First-principles data

Q: What does r²SCAN+rVV10 give for a gain peak (mostly the symmetric C-H stretch of CH3 bonded to N) in the infrared difference spectrum (after less before, reacting groups only, field normal to the surface, 20 cm-1 line width) of the step NMe2* → NMe* + CH3* (earlier: NMe2 is adsorbed alone) on bare Mo(110) (1.1 nm² cell) (remark: such values missed their lab check in r2SCAN+rVV10; the product may have lower forms)?
A: The harmonic frequency is 2961 cm⁻¹.

Q: What does r²SCAN+rVV10 give for SiMe2(NMe2)2 adsorbed on fluorinated bixbyite Y2O3(111), with 3.1 bridging F per nm² (coverage 0.52 per nm², intact)?
A: The net atoms-in-molecules (Bader) charge on the adsorbate is 0.00 e and the adsorption-induced vacuum level shift is -0.52 eV.

Q: What does r²SCAN+rVV10 give for an N atom (in C2H6N; bonded to 2 C, and to Zr of the surface; N-C 1.44 to 1.45 Å, N-surface Zr 2.09 Å) of the adsorbed product of the step Hf(NMe2)3* → Hf(NMe2)2* + NMe2* (earlier: Hf(NMe2)4 dissociates at its bond to NMe2) on pristine (1̄11) facet of m-ZrO₂ (coverage 0.75 per nm²) (remark: the product may have lower forms)?
A: The vertical offset Δz from the highest non-H atom of the pre-adsorption surface is 1.3 Å.

Task: estimate the TASK on r²SCAN geometries result for bulk Ge (Fd-3m) containing Mg_Ge defects at a site fraction of 0.781% (3.4×10²⁰ cm⁻³) (periodic array of neutral dopants, at the undoped r2SCAN lattice, no spin-orbit coupling, conduction band edge taken at L) (remark: not checked against measurements; the band edge that is followed isn't the host's outermost in this method).
Answer: calculated E_C − E_V of the undoped host 0.785 eV

Task: estimate the DFT-HSE06 result for Tc on Ga's site in zinc-blende GaP (F-43m) (in its lowest form at each charge) (remark: not checked against measurements).
Answer: (0/-1) charge transition level above the VBM at -1.5% hydrostatic volume change 1.760 eV, (0/-1) charge transition level above the VBM at +1.5% hydrostatic volume change 1.757 eV, E_v-referenced 0/-1 charge-state transition energy at -2% biaxial strain in the (001) plane, most favourable orientation 1.621 eV, E_v-referenced 0/-1 charge-state transition energy at +2% biaxial strain in the (001) plane, most favourable orientation 1.548 eV and (0/-1) charge transition level above the VBM at -1% strain under uniaxial stress along [110], most favorable defect orientation 1.682 eV

Q: What does DFT-PBEsol give for the band of the symmetric C-H stretch of CH2 bonded to C and Zn (one mode per cell) at the reacting site after the step O-SiMe3* + ZnEt2 → O-ZnEt* + SiMe3Et (earlier: SiMe3(NMe2) binds at O-H and loses NMe2 as HNMe2) on hydroxylated α-cristobalite SiO₂(101) (single silanols, 4.9 OH/nm²) (1.6 nm² cell) (remark: not checked against measurements; the product may have lower forms; rough, from few k-points)?
A: The integrated IR absorption intensity per cell, summed over both in-plane polarisations is 17 km/mol.

Q: What does DFT-r2SCAN give for Co diffusion along the Σ13 (510)[001] symmetric tilt grain boundary in fcc Cu (remark: this method missed its lab check)?
A: The energy difference between substitutional Co and the most stable state of Co there is 0.00 eV, the energy of the Co–vacancy complex on Cu sites above the most stable Co configuration there is 0.30 eV and the energy difference between the Co interstitial or interstitialcy and the most stable state of Co there is 0.32 eV.

Q: What does DD-RSH-CAM give for the W_Al defect in ordered In₀.₅Al₀.₅P (#115) (remark: spin-orbit coupling matters here, and is left out; less sure for a partly filled d or f shell; a charge may not be stable)?
A: The trap level E_t − E_v (2+/1+) is 0.12 eV and the trap depth E_c − E_t (2+/1+) is 2.26 eV.

Q: What does DFT-HSE06 give for a single H substituting for one O in amorphous In–Ge oxide of composition In:Ge = 5:1 (mean over sites, Fermi level at the conduction band minimum, against ½O2 and ½H2) (remark: a learned potential made the glass; not checked against measurements; some of its traps are shallow in r2SCAN, and may ionise in a larger cell)?
A: The E_f (q = -1) is 4.49 eV.

Task: estimate the rev-vdW-DF2 result for the reaction SiH2I2* → SiH2I* + I* on Co/Si-terminated CoSi(100) precovered with 8.5 Cl per nm² (1.17 nm² cell) (remark: this method missed its lab check on clean surfaces' barriers; the surface itself rearranges; the layer rearranges into a higher form than its reference, and a lower one may exist; the saddle has no imaginary mode on a rigid slab; the barrier may be too low, as DFT didn't follow the whole path).
Answer: reverse activation barrier from the separately adsorbed products 1.11 eV

Q: What does binary-encounter-Bethe (BEB) theory on G0W0 levels//ωB97X-D3(BJ) give for gaseous GeMe2 (name: dimethylgermanium) (remark: not checked against measurements; a structure keeps a stray imaginary mode)?
A: The total electron ionization cross section at 70 eV is 10.8 Å², the total electron ionization cross section at 100 eV is 10.1 Å², the total electron ionization cross section at 200 eV is 7.59 Å², the total electron ionization cross section at 500 eV is 4.27 Å² and the total electron ionization cross section at 1000 eV is 2.54 Å².

Q: What does r²SCAN+rVV10 give for Al/W co-doped tetragonal HfO₂ (P42/nmc) with 12.5% Al and 6.25% W on the cation sites (stress-free, one quasi-random Hf26Al4W2O64 cell) (remark: not checked against measurements; the tetragonal cell is distorted, and is tetragonal only on average)?
A: The VRH bulk modulus is 189 GPa and the shear modulus (Voigt–Reuss–Hill average) is 65 GPa.